Calculated properties

Compound & Symmetry & System & Functional & Remark & Result \\
\hline
α-silicon nitride & - & lanthanum-for-silicon substitution, substitutional on Wyckoff site 6c, surrounded by 4 nitrogen atoms at a mean 1.74 Å, atoms taken from and returned to the pure elements & r²SCAN with HSE06 band edges & not converged with the cell's size; not checked against measurements & formation energy with the Fermi level at midgap 2.85 eV; equilibrium charge state for a mid-gap Fermi level -1 e \\
2H-tungsten diselenide & - & interstitial chlorine atom, μ$_i$ = μ$_i$(pure element) for every species & DFT-HSE06 & a lower state may be missing; not checked against measurements & formation energy with the Fermi level at midgap 2.29 eV; equilibrium charge state for a mid-gap Fermi level -1 e; charge-state +1 formation energy (E$_F$ at the VB maximum) 2.71 eV; charge-state -1 formation energy (E$_F$ at the VB maximum) 3.05 eV \\
cubic scandium oxide & - & tungsten-for-scandium substitution, site 8a, first shell 6 × O at 2.12 Å on average, μ$_i$ = μ$_i$(elemental) & DFT-HSE06 & a hybrid suits this metal reservoir poorly; not checked against measurements & formation energy with the Fermi level at midgap 4.82 eV; equilibrium charge state for a mid-gap Fermi level 2 e; charge-state +3 formation energy (E$_F$ at the VB maximum) -3.59 eV; charge-state +2 formation energy (E$_F$ at the VB maximum) -0.89 eV; charge-state +1 formation energy (E$_F$ at the VB maximum) 2.56 eV; charge-state 0 formation energy (E$_F$ at the VB maximum) 6.59 eV \\
rutile titanium dioxide & P4$_2$/mnm & calcium-for-titanium substitution, μ$_i$ = μ$_i$(pure element) for every species & rev-vdW-DF2 with HSE06 band edges & not checked against measurements & formation energy with the Fermi level at midgap 2.93 eV; equilibrium charge state for a mid-gap Fermi level -2 e \\
hafnium silicate (HfSiO$_4$) & I4$_1$/amd & antimony-for-silicon substitution, μ$_i$ = μ$_i$(pure element) for every species & r²SCAN with HSE06 band edges & not converged with the cell's size; not checked against measurements & formation energy with the Fermi level at midgap 7.90 eV; equilibrium charge state for a mid-gap Fermi level 1 e \\
Al$_7$N$_8$Sc & Cm & interstitial chromium atom, atomically ordered alloy, each species in equilibrium with its pure elemental phase & r²SCAN with HSE06 band edges & a lower state may be missing; an unsure finite-size correction; not checked against measurements & formation energy with the Fermi level at midgap 4.82 eV; equilibrium charge state for a mid-gap Fermi level 2 e \\
HZO (HfZrO$_4$) & P2$_1$ & carbon-for-zirconium substitution, atomically ordered alloy, each species in equilibrium with its pure elemental phase & DFT-HSE06 & a hybrid suits this metal reservoir poorly; not checked against measurements & formation energy with the Fermi level at midgap 8.89 eV; equilibrium charge state for a mid-gap Fermi level 0.00 e; charge-state +4 formation energy (E$_F$ at the VB maximum) 5.47 eV; charge-state +2 formation energy (E$_F$ at the VB maximum) 6.97 eV; charge-state 0 formation energy (E$_F$ at the VB maximum) 8.89 eV; charge-state -2 formation energy (E$_F$ at the VB maximum) 17.43 eV \\
indium arsenide (InAs) & - & interstitial hydrogen atom, μ$_i$ = μ$_i$(pure element) for every species & DFT-HSE06 & not checked against measurements & formation energy with the Fermi level at midgap 0.71 eV; equilibrium charge state for a mid-gap Fermi level 1 e; charge-state +1 formation energy (E$_F$ at the VB maximum) 0.49 eV \\
aluminum antimonide (AlSb) & - & interstitial cobalt atom, μ$_i$ = μ$_i$(pure element) for every species & rev-vdW-DF2 with HSE06 band edges & a lower state may be missing; not checked against measurements & formation energy with the Fermi level at midgap 2.09 eV; equilibrium charge state for a mid-gap Fermi level 1 e \\
α-quartz silica & P3$_2$21 & interstitial argon atom, μ$_i$ = μ$_i$(pure element) for every species & DFT-HSE06 & a lower state may be missing; not checked against measurements & formation energy with the Fermi level at midgap 3.33 eV; equilibrium charge state for a mid-gap Fermi level 0.00 e; charge-state 0 formation energy (E$_F$ at the VB maximum) 3.33 eV \\
rutile magnesium fluoride & - & interstitial silicon atom, μ$_i$ = μ$_i$(pure element) for every species & rev-vdW-DF2 with HSE06 band edges & a lower state may be missing; an unsure finite-size correction; the guest may have taken a host atom's site; not checked against measurements & formation energy with the Fermi level at midgap 3.92 eV; equilibrium charge state for a mid-gap Fermi level 2 e \\
c-indium oxide & - & interstitial hydrogen atom, μ$_i$ = μ$_i$(pure element) for every species & DFT-HSE06 & a lower state may be missing; not checked against measurements & formation energy with the Fermi level at midgap -1.36 eV; equilibrium charge state for a mid-gap Fermi level 1 e; charge-state +1 formation energy (E$_F$ at the VB maximum) -2.66 eV \\
4H-silicon carbide & - & tantalum-for-silicon substitution, site 2a, first shell 4 × C at 1.88 Å on average, μ$_i$ = μ$_i$(elemental) & DFT-HSE06 & a lower state may be missing; a hybrid suits this metal reservoir poorly; not checked against measurements & formation energy with the Fermi level at midgap 2.46 eV; equilibrium charge state for a mid-gap Fermi level 1 e; charge-state +1 formation energy (E$_F$ at the VB maximum) 0.89 eV; charge-state 0 formation energy (E$_F$ at the VB maximum) 3.40 eV; charge-state -1 formation energy (E$_F$ at the VB maximum) 6.51 eV \\
zinc selenide (ZnSe) & - & tungsten-for-zinc substitution, μ$_i$ = μ$_i$(pure element) for every species & DFT-HSE06 & a hybrid suits this metal reservoir poorly; not checked against measurements & formation energy with the Fermi level at midgap 4.25 eV; equilibrium charge state for a mid-gap Fermi level 1 e; charge-state +2 formation energy (E$_F$ at the VB maximum) 1.90 eV; charge-state +1 formation energy (E$_F$ at the VB maximum) 3.04 eV; charge-state 0 formation energy (E$_F$ at the VB maximum) 4.91 eV \\
zinc-blende GaAs & F-43m & Hf on Ga's site, with the pure elements as reservoirs & rev-vdW-DF2 with HSE06 band edges & not checked against measurements & formation energy with the Fermi level at midgap 0.86 eV; equilibrium charge state for a mid-gap Fermi level 1 e \\
indium gallium zinc oxide (ZnInGaO$_4$) & R3m & hydrogen-for-oxygen substitution, site 3a, first shell 1 × Ga and 3 × Zn at 1.98 Å on average, μ$_i$ = μ$_i$(elemental) & DFT-HSE06 & not checked against measurements & formation energy with the Fermi level at midgap 2.14 eV; equilibrium charge state for a mid-gap Fermi level 1 e; charge-state +1 formation energy (E$_F$ at the VB maximum) 0.62 eV \\
Aurivillius-phase strontium bismuth tantalate & Cmc2$_1$ & potassium-for-bismuth substitution, μ$_i$ = μ$_i$(pure element) for every species & r²SCAN with HSE06 band edges & not checked against measurements & formation energy with the Fermi level at midgap 0.12 eV; equilibrium charge state for a mid-gap Fermi level -2 e \\
zincblende cadmium sulfide & - & interstitial tantalum atom, μ$_i$ = μ$_i$(pure element) for every species & rev-vdW-DF2 with HSE06 band edges & a lower state may be missing; an unsure finite-size correction; not checked against measurements & formation energy with the Fermi level at midgap 2.39 eV; equilibrium charge state for a mid-gap Fermi level 3 e \\
diamond (carbon) & - & interstitial molybdenum atom, μ$_i$ = μ$_i$(pure element) for every species & rev-vdW-DF2 with HSE06 band edges & a lower state may be missing; not converged with the cell's size; not checked against measurements & formation energy with the Fermi level at midgap 19.03 eV; equilibrium charge state for a mid-gap Fermi level 0.00 e \\
HfO2 & P42/nmc & C on O's site, with the pure elements as reservoirs & rev-vdW-DF2 with HSE06 band edges & an unsure finite-size correction; not checked against measurements & formation energy with the Fermi level at midgap 7.36 eV; equilibrium charge state for a mid-gap Fermi level 6 e \\
YAl3N4 & Cm & Mn on Y's site, an ordered alloy, with the pure elements as reservoirs & r²SCAN with HSE06 band edges & not checked against measurements & formation energy with the Fermi level at midgap 1.40 eV; equilibrium charge state for a mid-gap Fermi level 0.00 e \\
Ge$_4$SSe$_3$ & P$\bar{1}$ & arsenic-for-germanium substitution, ordered alloy, 2i site coordinated by 1 S and 2 Se, average bond length 2.53 Å, elemental reservoirs & DFT-HSE06 & not checked against measurements & formation energy with the Fermi level at midgap 0.91 eV; equilibrium charge state for a mid-gap Fermi level 1 e; charge-state +1 formation energy (E$_F$ at the VB maximum) 0.17 eV; charge-state -1 formation energy (E$_F$ at the VB maximum) 1.99 eV \\
AlAs$_4$In$_3$ & P$\bar{4}$3m & zinc-for-indium substitution, atomically ordered alloy, each species in equilibrium with its pure elemental phase & DFT-HSE06 & not checked against measurements & formation energy with the Fermi level at midgap 0.44 eV; equilibrium charge state for a mid-gap Fermi level -1 e; charge-state -1 formation energy (E$_F$ at the VB maximum) 0.96 eV \\
indium phosphide (InP) & - & aluminum-for-indium substitution, μ$_i$ = μ$_i$(pure element) for every species & r²SCAN+rVV10 with HSE06 band edges & not checked against measurements & formation energy with the Fermi level at midgap -0.65 eV; equilibrium charge state for a mid-gap Fermi level 0.00 e \\